r2SCAN+rVV10 with HSE06 band edges predicts that P63/mmc Ru(0001) on I4/mmm Ba2ZnN2(110) (remark: this method failed a lab check: a barrier's change between two metals on one substrate) has a Schottky barrier height for electrons of 0.00 eV and a Schottky barrier height for holes of 1.18 eV.
r2SCAN with HSE06 band edges gives MgCu2 on c-BN(110) (remark: this method failed its lab check) a Schottky barrier height for electrons of 1.98 eV and a Schottky barrier height for holes of 3.80 eV.
r2SCAN+rVV10 with HSE06 band edges predicts that P-4m2 AlInP2(100) [zincblende (110)] on Fm-3m ZrO2(110) has an Ev(film) - Ev(substrate) of 3.12 eV and an Ec(film) - Ec(substrate) of 0.32 eV.
a dielectric-dependent hybrid + spin-orbit coupling gives the KxNa1−xNbO3 (x = 0.5)–LaAlxSc1−xO3 (x = 0.5) heterointerface grown on K0.5Na0.5NbO3(001) an Ev(first layer) - Ev(second layer) of 0.100 eV, a theoretical energy gap of the first layer of 3.067 eV and a theoretical energy gap of the second layer of 6.347 eV.
r2SCAN+rVV10 predicts that the hexagonal PdTe(10-10)/tetragonal BaHfN2(001) interface has a shortest nearest-neighbour distance across the interface of 2.05 Å and a dipole-induced potential shift at the interface of 2.83 eV.
r2SCAN gives the ScRh/4H-SiC(0001) metal-semiconductor junction a specific interface energy γi of 1.62 J/m².
r2SCAN+rVV10 with HSE06 band edges gives orthorhombic BaTiO3(100) on top of tetragonal LaOF(001) an Ev(film) - Ev(substrate) of -0.88 eV and an Ec(film) - Ec(substrate) of -3.76 eV.
r2SCAN+rVV10 gives the trigonal Nd2O2Se(0001)/InSe(0001) [P-6m2] interface a work of separation per unit area of 0.45 J/m², a shortest nearest-neighbour distance across the interface of 3.34 Å and a dipole-induced potential shift at the interface of 0.20 eV.
r2SCAN+rVV10 predicts that P-3m1 Co2AlSi2(0001) on R-3m KBiS2(11-20) (remark: this method failed a lab check: work of separation) has a work of separation per unit area of 0.95 J/m².
HSE06 + spin-orbit coupling predicts that Zn0.875Mg0.125S0.6875Se0.25Te0.0625/Hg0.0625Zn0.9375S0.625Se0.25Te0.125 on GaAs(001) has an Ec(second layer) - Ec(first layer) of -0.177 eV, an Ev(first layer) - Ev(second layer) of -0.285 eV, a theoretical energy gap of the first layer of 2.627 eV and a theoretical energy gap of the second layer of 2.165 eV.
r2SCAN+rVV10 predicts that Fm-3m LaH2(111) on P-3m1 Pd3P2S8(0001) (remark: this method failed a lab check: work of separation) has a work of separation per unit area of 0.64 J/m².
r2SCAN+rVV10 gives the cubic AlAs(110)/hexagonal GaN(11-20) interface a work of separation per unit area of 1.43 J/m², a shortest nearest-neighbour distance across the interface of 1.84 Å and a dipole-induced potential shift at the interface of 0.11 eV.